DFT results

Within PET-OMAD-S+D3(BJ) (machine-learned potential), In2SeS [P21/m, monoclinic] is found to have a V/N of 23 Å3/atom.